Calculated properties

| formula | case | theory | remark | result |
|---|---|---|---|---|
| the reaction MoH2Cp2* → MoH2(Cp)* + (Cp)* on Mo(111) | - | harmonic transition-state theory on optB88-vdW//rev-vdW-DF2 | the same calculation in rev-vdW-DF2 missed its lab check on barriers; the barrier may be far too high, as the path may not begin at the reactant's lowest pose; it probably has a faster way to split; no saddle, as the path falls straight to the products | log10 k$_b$ (s⁻¹ per site, unit coverages) at 300 °C -3.2; log10 of the reactive sticking probability at 300 °C 0.0 |
| the reaction SiH4* + I* → SiH3* + HI* on Si-terminated tetragonal MoSi2(112) precovered with 5.6 I per nm² | 1.24 nm² cell | harmonic transition-state theory on r2SCAN+rVV10//rev-vdW-DF2 | the same calculation in rev-vdW-DF2 missed its lab check on clean surfaces' barriers; the surface itself rearranges; the search may have missed a lower arrangement of the layer | log10 k$_b$ (s⁻¹ per site, unit coverages) at 300 °C 3.8 |